First-principles data

Crystal, Space group, Functional, Result
La6Ir2In, #12, DFT (r2SCAN), ΔHf -0.56 eV atom⁻¹
Y2PdZn, P4/mmm, DFT (r2SCAN), "CIE L* 74; CIELAB a* (+ red, − green) 7; color parameter b* 11; chroma (C*ab) 13"
Y2Pd4GeSi3, #115, DFT (r2SCAN), interband contribution to ε2 at 0.5 eV 53; interband contribution to ε2 at 0.75 eV 37; interband contribution to ε2 at 1 eV 24; interband contribution to ε2 at 1.25 eV 21; interband contribution to ε2 at 1.5 eV 16; interband contribution to ε2 at 2 eV 12
Sr2Ag3Ga4Al, #115, DFT (r2SCAN), volume-specific absorption cross-section σ_abs/V of a small sphere in H₂O (400–700 nm) 24 μm²/μm³; volume-specific absorption cross-section σ_abs/V of a small sphere in H₂O (700–1350 nm) 5.0 μm²/μm³